Calculated properties

BEEF-vdW on rescaled rev-vdW-DF2 geometries gives substitutional Ir at the Si site 0.6 Å below the Co/Si-terminated CoSi(100) surface (remark: the same calculation in rev-vdW-DF2 missed its lab check on pure metals) a segregation energy (from the like site 4.4 Å deep, negative if this site is favored) of -0.71 eV.